the reaction N2H4* → NH2NH* + H* on Ru(0001) precovered with 5.9 Cl per nm² (1.02 nm² cell) was studied in harmonic transition-state theory on r2SCAN+rVV10//rev-vdW-DF2 (remark: the same calculation in rev-vdW-DF2 missed its lab check on clean surfaces' barriers; any barrier to entering the layer is left out), where its log10 of the reaction probability per collision from the gas (300 °C, if the layer doesn't block it) equals 0.0.

the reaction MoOF4* → MoF4* + O* on Mo(110) precovered with 3.6 C2H5 per nm² (1.12 nm² cell) was studied in harmonic transition-state theory on optB88-vdW//rev-vdW-DF2 (remark: the same calculation in rev-vdW-DF2 missed its lab check on clean surfaces' barriers; may be too fast, as any rise to the separated fragments isn't counted), where its log10 of the reaction probability per collision from the gas (300 °C, if the layer doesn't block it) equals 0.0.